First-principles data

crystal; space group; functional; calculated band gap [eV]
monoclinic Rh3PtCu4; P2/m, no. 10; HSE06; 0.0